| Compound | System | Theory | Remark | Work function of the uncoated surface [eV] |
|---|---|---|---|---|
| clean aluminum (111) surface | ordered monolayer of the carboxylic acid C13H10O2 (R-COOH → RCOO* + ½ H2, R = biphenyl-4-yl), 2-molecule cell, 4.15 molecules/nm² | r2SCAN+rVV10 on rev-vdW-DF2 geometries | not checked against measurements | 4.17 |
| clean iridium (111) surface | ordered monolayer of the thiol C7H8S (R-SH → RS* + ½ H2, R = benzyl), 2-molecule cell, 4.49 molecules/nm² | optB88-vdW on rev-vdW-DF2 geometries | not checked against measurements; noisy by about 0.05 eV | 5.77 |
| clean copper (110) surface | ordered monolayer of the amine C18H39N (R-NH2 → RNH2*, R = octadecyl), 1-molecule cell, 5.58 molecules/nm² | r2SCAN+rVV10 on rev-vdW-DF2 geometries | not checked against measurements | 4.55 |
| bare (0001) surface of θ-TaN ending in an Ta layer | ordered monolayer of the amine C8H19N (R-NH2 → RNH2*, R = octyl), 2-molecule cell, 3.84 molecules/nm² | rev-vdW-DF2 | not checked against measurements | 5.29 |